Simulation summary

YHfN2(11-20) surface [R-3m, #166], film thickness 9.8 Å
functional: SevenNet-0 (machine-learned potential)
surface energy per unit area: 1.79 J m-2

V5Ir(100) surface [Cmmm, #65], film thickness 6.4 Å
functional: r²SCAN+rVV10
surface energy per unit area: 3.26 J m-2

WCrO4(010) surface [Cmmm, #65], film thickness 6.7 Å
functional: PBEsol+SOC
remark: not the ground state; doubtful: it includes the strain energy of another functional's geometry
surface energy per unit area: 0.88 J m-2

NbPt2 [Immm], (110) surface, 6.8 Å film
functional: DFT-PBEsol
surface energy per unit area: 2.13 J m-2

ZrIr(001) surface [Cmcm, #63], film thickness 6.5 Å
functional: HISS
remark: doubtful: it includes the strain energy of another functional's geometry
surface energy per unit area: 2.41 J m-2

AgAl5(10-10) surface [P-3m1, #164], film thickness 7.4 Å
functional: DFT-r2SCAN
surface energy per unit area: 0.93 J m-2

ScRh6Ga5 [Cmmm], (010) surface, 19.2 Å film
functional: DFT (LDA)
remark: doubtful: it includes the strain energy of another functional's geometry
surface energy per unit area: 1.79 J m-2

Ca4SnP(101) surface [P4/mmm, #123], film thickness 16.4 Å
functional: DFT-PBEsol
surface energy per unit area: 0.53 J m-2

KO [Cmce], (110) surface, 4.8 Å film
functional: MACE-MPA-0+D3(BJ) (machine-learned potential)
surface energy per unit area: 0.44 J m-2

Au6In3Sb2 [P21/c], (010) surface, 11.3 Å film
functional: DFT-HSE06
remark: doubtful: it includes the strain energy of another functional's geometry
surface energy per unit area: 0.44 J m-2

Ni3AsS [Pmc21], (110) surface, 9.5 Å film
functional: DFT-HSE06
remark: doubtful: it includes the strain energy of another functional's geometry
surface energy per unit area: 0.81 J m-2

InAl2NP2(100) surface [I-4m2, #119], film thickness 5.6 Å
functional: MACE-MPA-0+D3(BJ) (machine-learned potential)
surface energy per unit area: 1.07 J m-2

Mo2Al(10-11) surface [P-3m1, #164], film thickness 4.4 Å
functional: HSE12s
remark: doubtful: it includes the strain energy of another functional's geometry
surface energy per unit area: 2.61 J m-2

Ag3Al(100) surface [C2/m, #12], film thickness 10.0 Å
functional: PET-OMAD-S (machine-learned potential)
surface energy per unit area: 1.22 J m-2

Ca4Zn3In(100) surface [I4/mmm, #139], film thickness 5.2 Å
functional: PET-OMat-S (machine-learned potential)
surface energy per unit area: 0.56 J m-2

TiTaMo3(010) surface [Fmm2, #42], film thickness 6.8 Å
functional: DFT-PBEsol
surface energy per unit area: 2.80 J m-2

V6Fe7(10-11) surface [R-3m, #166], film thickness 7.8 Å
functional: SevenNet-0 (machine-learned potential)
surface energy per unit area: 2.54 J m-2

Rb2SrSnTe4(100) surface [I-42m, #121], film thickness 13.0 Å
functional: TPSS
remark: doubtful: it includes the strain energy of another functional's geometry
surface energy per unit area: 0.15 J m-2

Cu2O3(010) surface [Fdd2, #43], film thickness 8.9 Å
functional: SevenNet-l3i5 (machine-learned potential)
surface energy per unit area: 1.00 J m-2

Sc2CrH6(111) surface [Fm-3m, #225], film thickness 7.5 Å
functional: DFT-PBEsol
surface energy per unit area: 1.10 J m-2

Sc2TiB6 [P6/mmm], (10-10) surface, 9.3 Å film
functional: DFT-r2SCAN
surface energy per unit area: 3.06 J m-2

In3As2Sb [Cmc21], (110) surface, 4.3 Å film
functional: DFT-PBEsol
surface energy per unit area: 0.40 J m-2

V4WRu [Cmmm], (100) surface, 10.5 Å film
functional: DFT-HSE06
remark: doubtful: it includes the strain energy of another functional's geometry
surface energy per unit area: 3.28 J m-2

Zr2PbC [P63/mmc], (11-20) surface, 5.1 Å film
functional: PET-MAD-S 1.6 (machine-learned potential)
surface energy per unit area: 1.90 J m-2